DFT results

Al5 B2 P7 [Imm2, orthorhombic], biaxially strained by +3% in the (001) plane / mBJ / electron effective mass: 0.43 electron masses
dilead molybdate (Pb2MoO5) [C2/m, monoclinic], [010] axis strained uniaxially by -1% / LAK / electron effective mass: 1.02 electron masses